β-silicon nitride, phosphorus-phosphorus pair (P(Si)–P(Si)), charge +1, spin 1/2, about C1 symmetry, nucleus: N with 1 P at 1.69 Å and 2 Si at 1.72 to 1.76 Å, 1.69 Å from the atom with the most spin
functional: hybrid DFT (HSE06)
remark: this charge is never the stable one
¹⁴N principal hyperfine coupling constant (smallest in magnitude): 43.3 MHz
intermediate-magnitude principal value of the ¹⁴N hyperfine tensor: 44.5 MHz
A(¹⁴N) principal value (largest in magnitude): 57.0 MHz
core-polarization contribution to the ¹⁴N isotropic hyperfine coupling constant: -2.89 MHz

wurtzite GaN (space group P63mc), As on N's site next to a vacancy of Ga, charge -2, spin 1/2, about Cs symmetry, nucleus: N with 3 Ga at 1.87 to 1.88 Å, 2.77 Å from the atom with the most spin, mean of 3 alike
functional: hybrid DFT (HSE06)
¹⁴N principal hyperfine coupling constant (smallest in magnitude): 16.4 MHz
intermediate-magnitude principal value of the ¹⁴N hyperfine tensor: 16.4 MHz
A(¹⁴N) principal value (largest in magnitude): 34.1 MHz
core-polarization contribution to the ¹⁴N isotropic hyperfine coupling constant: -5.74 MHz

wurtzite AlN (space group P63mc), Ge on N's site, charge +2, spin 3/2, about C3v symmetry, nucleus: N with 4 Al at 1.84 to 1.90 Å, 3.37 Å from the atom with the most spin, mean of 3 alike
functional: hybrid DFT (HSE06)
¹⁴N principal hyperfine coupling constant (smallest in magnitude): 1.52 MHz
intermediate-magnitude principal value of the ¹⁴N hyperfine tensor: 1.53 MHz
A(¹⁴N) principal value (largest in magnitude): 4.25 MHz
core-polarization contribution to the ¹⁴N isotropic hyperfine coupling constant: -0.79 MHz

BN (space group F-43m), vacancy of B, charge -2, spin 1/2, about C3v symmetry, nucleus: N with 3 B at 1.52 Å, with the most spin
functional: hybrid DFT (HSE06)
¹⁴N principal hyperfine coupling constant (smallest in magnitude): 22.3 MHz
intermediate-magnitude principal value of the ¹⁴N hyperfine tensor: 22.3 MHz
A(¹⁴N) principal value (largest in magnitude): 131 MHz
core-polarization contribution to the ¹⁴N isotropic hyperfine coupling constant: -35.7 MHz

sinoite (disilicon dinitride oxide), boron-vacancy pair (B(Si)–V(N)), charge -1, spin 1/2, about C1 symmetry, nucleus: N with 3 Si at 1.71 to 1.83 Å, 3.2 Å from the atom with the most spin
functional: hybrid DFT (HSE06)
remark: this charge is never the stable one
¹⁴N principal hyperfine coupling constant (smallest in magnitude): 26.6 MHz
intermediate-magnitude principal value of the ¹⁴N hyperfine tensor: 26.9 MHz
A(¹⁴N) principal value (largest in magnitude): 31.6 MHz
core-polarization contribution to the ¹⁴N isotropic hyperfine coupling constant: -0.90 MHz